Computed values

Task: estimate the GGA-PBE result for Ru<sub>4</sub>Ge<sub>3</sub>Si (space group #146) (-0.5% (0001) biaxial strain).
Answer: energy relative to the unstrained structure 0.928 meV/atom and mean in-plane stress σ<sub>∥</sub> (positive = tensile) -1.928 GPa